Computed values

Oxygen-site nitrogen (site 1 of 3) in Ca2Co3O8 (space group C2/m, No. 12) (1 in 16) was studied in HSE (remark: doubtful: the cell isn't fully relaxed), where its D(E) averaged from about 0.4 eV below to about 0.4 eV above E_F equals 0.021 states/eV per atom, its spin polarization near the Fermi level equals -99.74 %, its total spin moment per cell equals 7 μB and its largest on-site spin moment equals 0.990 μB.
Mn substituting for Ti in TiTaAlC (space group P-6m2) (1 in 8) was studied in r²SCAN, where its D(E) averaged from about 0.4 eV below to about 0.4 eV above E_F equals 0.336 states/eV per atom, its spin polarization near the Fermi level equals 6.24 %, its total spin moment per cell equals 3.174 μB and its largest on-site spin moment equals 3.122 μB.
Within r²SCAN+rVV10, nickel-site silver (next to 4 Fe, 4 Ni and 4 Zn) in FeNi4Zn3 (space group P4/mmm, No. 123) (12.5% Ag) is found to have a D(E) averaged from about 0.4 eV below to about 0.4 eV above E_F of 0.471 states/eV per atom, a spin polarization near the Fermi level of -33.32 %, a total spin moment per cell of 7.287 μB and a largest on-site spin moment of 3.105 μB.
ZrNiAuAl (space group P-6m2, No. 187) was studied in r²SCAN, where its D(E) averaged from about 0.4 eV below to about 0.4 eV above E_F equals 0.423 states/eV per atom.
Within LDA, a neutral missing lanthanum atom (next to 3 P and 3 S) in La8P4S3 (space group C2/m, No. 12) (30-atom cell) is found to have a D(E) averaged from about 0.4 eV below to about 0.4 eV above E_F of 0.567 states/eV per atom.
Nickel-site hafnium in rhombohedral LaNiO3 (25% Hf) was studied in r²SCAN, where its D(E) averaged from about 0.4 eV below to about 0.4 eV above E_F equals 0.087 states/eV per atom, its spin polarization near the Fermi level equals 89.44 %, its total spin moment per cell equals 4 μB and its largest on-site spin moment equals 1.421 μB.
Within WC, boron-site sulfur in Mn2FeB2 (space group P4/mbm, No. 127) (25% S) is found to have a D(E) averaged from about 0.4 eV below to about 0.4 eV above E_F of 0.783 states/eV per atom, a spin polarization near the Fermi level of 8.17 %, a total spin moment per cell of 12.69 μB and a largest on-site spin moment of 2.495 μB.
A neutral Ir-on-Ni antisite (next to 2 Ir, 6 Ni and 4 Rh) in IrRh2Ni5 (space group I4/mmm) (32-atom cell) was studied in GGA-PBEsol, where its D(E) averaged from about 0.4 eV below to about 0.4 eV above E_F equals 1.616 states/eV per atom, its spin polarization near the Fermi level equals -15.61 %, its total spin moment per cell equals 10.99 μB and its largest on-site spin moment equals 0.703 μB.
TiFe3Al2 (space group P4/mmm) was studied in GGA-PBEsol, where its D(E) averaged from about 0.4 eV below to about 0.4 eV above E_F equals 1.052 states/eV per atom, its spin polarization near the Fermi level equals -39.85 % and its largest on-site spin moment equals 0.972 μB.
ScZrP2 (space group R-3m, No. 166) was studied in r²SCAN+SOC, where its D(E) averaged from about 0.4 eV below to about 0.4 eV above E_F equals 0.353 states/eV per atom.
Within LDA, Mo substituting for Pt in PtAg3 (space group Pm-3m) (11.1% Mo) is found to have a D(E) averaged from about 0.4 eV below to about 0.4 eV above E_F of 0.400 states/eV per atom, a spin polarization near the Fermi level of -0.84 %, a total spin moment per cell of 4.025 μB and a largest on-site spin moment of 2.708 μB.
Within r²SCAN, Y4Ag3Ga (space group R-3m, No. 166) is found to have a D(E) averaged from about 0.4 eV below to about 0.4 eV above E_F of 0.711 states/eV per atom.
Fe8Al7Pt (space group I4/mmm) (close pair) was studied in r²SCAN, where its D(E) averaged from about 0.4 eV below to about 0.4 eV above E_F equals 0.745 states/eV per atom, its spin polarization near the Fermi level equals -49.41 %, its total spin moment per cell equals 33.72 μB and its largest on-site spin moment equals 2.524 μB.
Within vdW-DF-C09, a neutral missing copper atom (10-fold site) in LaNiCu2 (space group R3m, No. 160) (32-atom cell) is found to have a D(E) averaged from about 0.4 eV below to about 0.4 eV above E_F of 0.619 states/eV per atom.
Within GGA-PBEsol, molybdenum-site vanadium in Mo2Cr3Fe (space group R-3m, No. 166) (1 in 8) is found to have a D(E) averaged from about 0.4 eV below to about 0.4 eV above E_F of 1.379 states/eV per atom.
Within GGA-PBEsol, Mg6RhPt (space group C2/m, No. 12) is found to have a D(E) averaged from about 0.4 eV below to about 0.4 eV above E_F of 0.351 states/eV per atom.
Within GAM, a neutral missing tin atom (6-fold site) in ZrCuSn (space group P31m, No. 157) (27-atom cell) is found to have a D(E) averaged from about 0.4 eV below to about 0.4 eV above E_F of 0.537 states/eV per atom.
Within r²SCAN, a neutral Pt vacancy in ZrPtGa (space group P63/mmc) (36-atom cell) is found to have a D(E) averaged from about 0.4 eV below to about 0.4 eV above E_F of 0.552 states/eV per atom.
Within HSE, a neutral missing niobium atom (site 2 of 2) in ordered NbW0.5Mo0.5Se4 (space group P3m1, No. 156) (36-atom cell) is found to have a D(E) averaged from about 0.4 eV below to about 0.4 eV above E_F of 0.293 states/eV per atom.
Zr substituting for Mo in MoP2 (space group Cmc21) (1 in 12) was studied in LDA, where its D(E) averaged from about 0.4 eV below to about 0.4 eV above E_F equals 0.229 states/eV per atom.
Within AM05, Pb substituting for Sn in Ag5Sn (space group R32) (25% Pb) is found to have a D(E) averaged from about 0.4 eV below to about 0.4 eV above E_F of 0.274 states/eV per atom.
Within HSE, Ba4Ag2Ga (space group R-3m, No. 166) is found to have a D(E) averaged from about 0.4 eV below to about 0.4 eV above E_F of 0.645 states/eV per atom.
Within LDA, ordered Zr0.5Ti0.5Se2 (space group P2/m, No. 10) is found to have a D(E) averaged from about 0.4 eV below to about 0.4 eV above E_F of 0.291 states/eV per atom.
Within GGA-PBEsol, Ru substituting for Sc in rock-salt ScN (space group Fm-3m) (1 in 16) is found to have a D(E) averaged from about 0.4 eV below to about 0.4 eV above E_F of 0.199 states/eV per atom, a spin polarization near the Fermi level of -21.44 %, a total spin moment per cell of 0.983 μB and a largest on-site spin moment of 0.469 μB.